Simulation summary

According to rev-vdW-DF2, the dissociation of adsorbed SiH$_2$F$_2$ into adsorbed SiH$_2$F and F on Mo(111) (remark: this method missed its lab check; it probably has a faster way to split) has a forward barrier E$_a$,fwd, referenced to the adsorbed reactant of 0.13 eV and a saddle-point energy with respect to the gaseous reactant of -1.32 eV. At the RPBE//rev-vdW-DF2 level, the reaction SiI3N(CH3)2* → SiI2N(CH3)2* + I* on Si-terminated hexagonal MoSi2(10-11) (remark: the surface itself rearranges; the reactant is unbound in this method, so this means little) shows a forward barrier E$_a$,fwd, referenced to the adsorbed reactant of 0.54 eV. At the optB88-vdW//rev-vdW-DF2 level, the dissociation of adsorbed BBB into adsorbed B2 and B on Ru(0001) (remark: the same calculation in rev-vdW-DF2 missed its lab check) shows a forward barrier E$_a$,fwd, referenced to the adsorbed reactant of 0.81 eV. According to r2SCAN+rVV10//rev-vdW-DF2, the surface reaction CHCHCHCHCH_ads → CHCHCH_ads + C$_2$H$_2$_ads over Cu(111) (remark: the same calculation in rev-vdW-DF2 missed its lab check) has a forward barrier E$_a$,fwd, referenced to the adsorbed reactant of 1.36 eV. According to RPBE//rev-vdW-DF2, MoCl$_3$* decomposition to MoCl$_2$* + Cl* over Mo/N-terminated β-Mo$_2$N(001) (remark: the top lies below the separated reactants or products) has a forward barrier E$_a$,fwd, referenced to the adsorbed reactant of -0.01 eV. At the r2SCAN+rVV10//rev-vdW-DF2 level, SiN* → N* + Si* on Ir(111) (remark: the same calculation in rev-vdW-DF2 missed its lab check) shows a forward barrier E$_a$,fwd, referenced to the adsorbed reactant of 0.29 eV. According to RPBE//rev-vdW-DF2, the dissociation of adsorbed CH$_3$CH$_2$OH into adsorbed CH$_2$CH$_2$OH and H on Rh(111) has a forward barrier E$_a$,fwd, referenced to the adsorbed reactant of 0.91 eV and a saddle-point energy with respect to the gaseous reactant of 0.96 eV. At the RPBE//rev-vdW-DF2 level, the reaction C2H4* → 2 CH2* on Si/Ti-terminated C54-TiSi2(131) (axes a < b < c) shows a forward barrier E$_a$,fwd, referenced to the adsorbed reactant of 1.51 eV and a saddle-point energy with respect to the gaseous reactant of 0.86 eV. At the r2SCAN+rVV10//rev-vdW-DF2 level, the surface reaction Ni(CH$_2$CHCH$_2$)(CH$_2$CHCH)_ads → Ni(CH$_2$CHCH$_2$)_ads + CH$_2$CHCH_ads over Ni(111) (remark: the same calculation in rev-vdW-DF2 missed its lab check; the saddle has no imaginary mode on a rigid slab; the top lies below the separated reactants or products) shows a forward barrier E$_a$,fwd, referenced to the adsorbed reactant of 0.41 eV. According to r2SCAN+rVV10//rev-vdW-DF2, the reaction H2O* → OH* + H* on Si-terminated NiSi2(111) (remark: the same calculation in rev-vdW-DF2 missed its lab check) has a forward barrier E$_a$,fwd, referenced to the adsorbed reactant of 0.49 eV and a saddle-point energy with respect to the gaseous reactant of 0.14 eV. According to r2SCAN+rVV10//rev-vdW-DF2, the reaction N(CH3)2* → CH3NCH2* + H* on Si-terminated PtSi(011) (axes b < a < c) (remark: the same calculation in rev-vdW-DF2 missed its lab check) has a forward barrier E$_a$,fwd, referenced to the adsorbed reactant of 0.76 eV. According to r2SCAN+rVV10//rev-vdW-DF2, the reaction Me-amd* → CH3NC(CH3)NCH2* + H* on Co/Si-terminated CoSi(100) (Me-amd: N,N'-dimethylacetamidinate) (remark: the same calculation in rev-vdW-DF2 missed its lab check; the slab's lower magnetic state isn't used) has a forward barrier E$_a$,fwd, referenced to the adsorbed reactant of 0.70 eV. According to rev-vdW-DF2, the bond-breaking step that turns adsorbed CH$_3$C(CH$_2$)NC(CH$_3$)N into adsorbed CH$_3$C(CH)NC(CH$_3$)N plus hydrogen adatom on Al/Ni-terminated NiAl(110) (remark: this method missed its lab check) has a forward barrier E$_a$,fwd, referenced to the adsorbed reactant of 0.68 eV. According to optB88-vdW//rev-vdW-DF2, the reaction TiN* → Ti* + N* on N/Ti-terminated TiN(100) (remark: the same calculation in rev-vdW-DF2 missed its lab check) has a forward barrier E$_a$,fwd, referenced to the adsorbed reactant of 3.16 eV. According to RPBE//rev-vdW-DF2, the reaction Ti(N(CH3)2)2* → Ti(CH3NCH2)(N(CH3)2)* + H* on Al-terminated Al3Ti(110) (remark: the barrier may be too low, as DFT didn't follow the whole path) has a forward barrier E$_a$,fwd, referenced to the adsorbed reactant of 0.56 eV. According to optB88-vdW//rev-vdW-DF2, SiClF$_2$* dissociation to SiClF* + F* on Si-terminated RhSi(011), a MnP-type structure indexed with b < a < c (remark: the same calculation in rev-vdW-DF2 missed its lab check) has a forward barrier E$_a$,fwd, referenced to the adsorbed reactant of 0.24 eV.